Simulation summary

Compound; Case; Functional; Remark; Surface ionization potential on the side where the vacuum level lies higher [eV]; Surface ionization potential on the side where the vacuum level lies lower [eV]; Electron affinity (E_vac − EC), higher-E_vac face [eV]; Lower-vacuum-level-side electron affinity [eV]; Theoretical band gap Eg (counting any surface states) [eV]
substrate-free Hf₀.₅Zr₀.₅O₂ film 8 cation layers thick, cut parallel to the (110) plane of the monoclinic P21/c crystal; alternate-plane Hf/Zr ordering, 1 O_ads (peroxo) per 38 Å² on each side; one-shot HSE06 on r2SCAN+rVV10 orbitals and geometries; "not checked against measurements; the k-mesh can miss a band edge"; 7.18; 7.09; 2.06; 1.97; 5.11